{"compound": "CH₃CH₂OH on the Ru(0001) surface at a trimethylenemethane precoverage of 2.9 nm⁻²", "system": "1.02 nm² cell, tmm: trimethylenemethane", "method": "RPBE//rev-vdW-DF2", "remark": "the same calculation in rev-vdW-DF2 missed its lab check on clean surfaces; it binds differently on the clean surface", "change in adsorption energy from the clean surface (positive if weaker) [eV]": 0.12}
{"compound": "monoclinic ZrO₂", "system": "F_O–Ti_Zr pair, charge -1, spin 1, on the O site with 3 Zr at a mean 2.09 Å, about C1 symmetry, nucleus: O with 2 Zr at 1.99 to 2.07 Å and 1 Ti at 2.14 Å, 2.14 Å from the atom with the most spin", "method": "DD-PBE0 on HSE06 geometries", "isotropic ¹⁷O hyperfine coupling a [MHz]": 3.50, "axial ¹⁷O hyperfine coupling b (A∥ = a + 2b) [MHz]": 0.38, "quadrupole coupling eQVzz/h of ¹⁷O [MHz]": -0.62, "net spin on the atom (in its Voronoi cell) [electrons]": 0.038}